Computed values

Compound & Symmetry & Case & Method & Remark & Result \\
\hline
La$_{2}$Si$_{2}$O$_{7}$ in the amorphous state & - & reaction Si-O + HCl → Si-Cl + H-O of one molecule with one Si-O bond, one site chosen for a low-lying TS, bond length 1.6 Å, attacked Si neighbors: 4 O, leaving O neighbors: 1 Si + 2 La, angles to the bond: 95°, 116° & r2SCAN on r2SCAN+rVV10 geometries & the same calculation in r2SCAN+rVV10 missed its lab check on reaction energies; a learned potential made the glass; other bonds change too; the search is unsure in glasses with a metal; the molecule falls apart with no barrier; the attacked bond doesn't fully break & reaction energy (from the free gas and the empty glass, negative if favourable) 0.69 eV \\
gaseous FeBr2(CO)2 & - & name: dibromodicarbonyliron & binary-encounter-Bethe (BEB) theory on G0W0 levels//ωB97X-D3(BJ) & not checked against measurements & peak total electron-impact ionization cross section 17.3 Å²; electron energy at the peak of the ionization cross section 78 eV \\
tetragonal (P42/nmc) ZrO$_{2}$:Y with Y at a cation-site fraction of 12.5% and compensating V_O at an O-site fraction of 3.12% & - & epitaxially strained to the (001) plane of the polar phase at 0% biaxial strain, in its own lowest-energy orientation, single Zr$_{28}$Y$_{4}$O$_{62}$ SQS & DFT (LDA) & the same calculation in r2SCAN+rVV10 missed its lab check; linear only in small fields & mean static permittivity (at fixed strain) 36.0; static permittivity normal to the film (at fixed strain, with its fourfold axis in the film's plane) 39.2; lowest principal static permittivity (at fixed strain) 27.8; middle principal static permittivity (at fixed strain) 35.9; highest principal static permittivity (at fixed strain) 44.4 \\
diamond cubic Si & Fd-3m & Ga on Si's site next to Ga on Si's site, net spin 0 μB at charge 0 and 1 μB at charge -1 & DD-r2SCAN & such values missed their lab check & vertical emission energy if radiative (electron capture at charge 0) 0.38 eV; vertical photoionization energy (electron release from charge -1) 0.89 eV; vertical emission energy if radiative (hole capture at charge -1) 0.26 eV; vertical photoionization energy (hole release from charge 0) 0.77 eV \\